Task: estimate the DFT-PBEsol result for tin oxide (SnO2) (space group P63/mmc, No. 194).
Answer: formation energy -1.24 eV/atom
Experiment gives SnO2 (rutile, P42/mnm) a formation enthalpy of -138.8 kcal/mol.

Task: estimate the DFT (r2SCAN) result for a neutral vacancy on the Ge sublattice (site 1 of 2) in Si4CGe3 (space group P-4m2, No. 115) (supercell of 64 atoms).
Answer: mean outward shift of the defect site's first shell of neighbours -0.328 Å and largest shift of a host atom 0.522 Å

Task: estimate the AM05 result for Bi substituting for Mo (next to 6 Se) in a sheet of NbMo2Se4Te2 (1 in 6).
Answer: work function 5.16 eV

Q: What does mBEEF give for HfTiCr6C4N4 (space group P-1, No. 2) (remark: doubtful: it includes the strain energy of another functional's geometry)?
A: The energy of mixing from HfCr3C2N2 and TiCr3C2N2 in the C2/m structure is 5.368 meV/atom.

Task: estimate the DFT (r2SCAN) result for the (010) facet of Sc-Zr-Rh compound ScZr5Rh6 (space group Cmmm, No. 65) (6.9 Å thick film).
Answer: work function 4.00 eV

Task: estimate the HSE12s result for a (100)-oriented Zr3SiO surface (space group Cmcm, No. 63) (3.5 Å thick film) (remark: doubtful: it includes the strain energy of another functional's geometry).
Answer: surface energy 1.84 J/m2

Task: estimate the hybrid DFT (HSE06) result for a S substitutional on O (1-fold site) in orthorhombic Bi2SiO5 (space group Cmc21, No. 36) (site fraction 1/20).
Answer: computed widest gap near the Fermi level 3.568 eV and computed gap between filled and empty levels 3.568 eV

Q: What does hybrid DFT (HSE06) give for a (010)-oriented Ga2AlB2P5 surface (space group Cm, No. 8) (7.1 Å thick film)?
A: The ionization energy is 5.89 eV.

Q: What does DFT (r2SCAN) give for ordered Hf0.5Ti0.5Ni4 (space group P4/m, No. 83)?
A: The formation energy is -0.26 eV/atom.

Task: estimate the DFT (r2SCAN) result for HgMnF6 (space group R-3).
Answer: lattice constant a 5.080 Å and lattice constant c 14.22 Å

Task: estimate the DFT (r2SCAN) result for the (11-20) facet of Sr-Ca-Au-Ga compound SrCaAu2Ga2 (space group P-3m1, No. 164) (9.1 Å thick film).
Answer: density of states within about 0.2 eV of the Fermi level 0.542 states/eV per atom

Q: What does TASK give for a Re substitutional on Bi in Bi2Ge3O9 (space group P63/m, No. 176) (site fraction 1/4)?
A: The net spin moment of the cell is 2 μB and the largest spin moment on one atom is 1.905 μB.

Task: estimate the BEEF-vdW result for LaPtSiGe (space group Amm2, No. 38).
Answer: density of states within about 0.4 eV of the Fermi level 0.392 states/eV per atom

Task: estimate the hybrid DFT (HSE06) result for the (10-10) facet of tantalum manganese silicide (Ta2Mn3Si) (space group P63/mmc, No. 194) (12.5 Å thick film).
Answer: computed band gap 0.00 eV

Q: What does LAK give for Ca3Pt4Ga4 (space group I-42m)?
A: The density of states within about 0.4 eV of the Fermi level is 0.299 states/eV per atom.

Task: estimate the PBEsol+D3(BJ) result for a (10-10) slab of Ca-Hg-Sn compound CaHgSn (with a thickness of about 8 Å).
Answer: density of states within about 0.2 eV of the Fermi level 0.644 states/eV per atom

Q: What does MACE-MPA-0 (machine-learned potential) give for a Sr substitutional on Hf in OII-HfO2 (site fraction 1/16)?
A: The substitution energy is 6.54 eV.

Task: estimate the DFT (r2SCAN) result for cobalt nickel silicide (CoNi2Si6) (space group C2/m, No. 12).
Answer: shortest distance between two atoms 2.296 Å

Task: estimate the optB88-vdW result for a neutral C interstitial in Ti2CSi (space group P63/mmc) (32-atom cell).
Answer: density of states within about 0.4 eV of the Fermi level 0.366 states/eV per atom

Q: What does DFT (r2SCAN) give for neutral antisite Ag on the Ga sublattice in silver indium gallium telluride (Ag2InGaTe4) (space group I-42m, No. 121) (32-site supercell, all Δμ = 0 relative to the elemental phases)?
A: The formation energy is 1.44 eV.

Q: What does DFT-PBEsol give for a B substitutional on Al (site 6 of 6) in Al6PAsSb4 (space group P1, No. 1) (site fraction 1/24)?
A: The computed widest gap near the Fermi level is 0.645 eV and the computed gap between filled and empty levels is 0.645 eV.

Q: What does MACE-MPA-0 (machine-learned potential) give for a H substitutional on O (site 2 of 2) in ramsdellite TiO2 (space group Pnma, No. 62) (site fraction 1/16)?
A: The substitution energy is 3.78 eV.

Task: estimate the hybrid DFT (HSE06) result for the (11-20) facet of Ag-Zn-Ga compound AgZnGa (space group P3m1, No. 156) (5.8 Å thick film) (remark: doubtful: it includes the strain energy of another functional's geometry).
Answer: surface energy 0.77 J/m2

Task: estimate the BEEF-vdW result for a (11-20)-oriented delafossite PdCoO2 surface (8.4 Å thick film).
Answer: density of states within about 0.2 eV of the Fermi level 0.455 states/eV per atom, spin polarisation near the Fermi level -25.24 % and largest spin moment on one atom 1.452 μB

Task: estimate the r2SCAN+D4 result for the (10-10) surface of In6N3PAs2 (space group P31m) (11.5 Å film).
Answer: computed band gap 0.18 eV

Q: What does SOGGA give for the (100) facet of europium chromium oxide (EuCrO4) (space group I41/amd, No. 141) (3.6 Å thick film)?
A: The work function is 4.26 eV.

Task: estimate the DFT (r2SCAN) result for scandium indium gallium nitride (ScInGaN3) (space group Cm, No. 8).
Answer: lattice constant a 12.29 Å, lattice constant b 3.404 Å and lattice constant c 8.096 Å

Q: What does mBEEF give for a neutral vacancy on the Bi sublattice (4-fold site) in Hf-Zr-Ni-Bi compound HfZr2Ni4Bi4 (space group Fmm2, No. 42) (33-site supercell, all Δμ = 0 relative to the elemental phases) (remark: doubtful: it includes the strain energy of another functional's geometry)?
A: The formation energy is 4.49 eV.

Task: estimate the DFT (r2SCAN) result for neutral antisite In on the Ti sublattice (next to 4 Sn and 8 Ti) in Ti-In-Sn compound Ti5In2Sn (space group I4/mmm, No. 139) (supercell of 40 atoms).
Answer: mean outward shift of the defect site's first shell of neighbours 0.038 Å and largest shift of a host atom 0.064 Å

Task: estimate the PBEsol+D3(BJ) result for the (100) facet of magnesium silver aluminum sulfide (Mg2AgAlS4) (space group I-42m, No. 121) (5.7 Å thick film).
Answer: computed band gap 1.63 eV

Q: What does r2SCAN+SOC give for the (110) facet of Ta-V-W compound TaV5W4 (space group P4/mmm, No. 123) (8.7 Å thick film)?
A: The computed band gap is 0.00 eV.

Q: What does HSE06+D3 give for SbSeCl (space group C2/m, No. 12)?
A: The volume is 28.3 Å³/atom.